formula & symmetry & method & remark & result \\
\hline
ordered Ba$_{0.5}$Ca$_{0.5}$As & P-6m2, No. 187 & r2SCAN meta-GGA & - & formation energy per atom -1.30 eV per atom \\
ZnAl2TiO6 & R3 & LDA+U & - & mean atomic volume 9.1 Å³/atom \\
K2 Ni1 O2 Sr2 Te2 & I4/mmm, No. 139 & rev-vdW-DF2+SOC & not the ground state & average DOS within approximately ±0.2 eV of the Fermi level 0.353 states/eV per atom; highest spin magnetic moment among all atomic sites 1.066 μ_B; maximum absolute m$_{orb}$ over all atomic sites 0.134 μ_B \\
ordered In$_{0.75}$Al$_{0.25}$P$_{0.75}$As$_{0.25}$ & Amm2, No. 38 & HISS+SOC & - & mean atomic volume 24.5 Å³/atom \\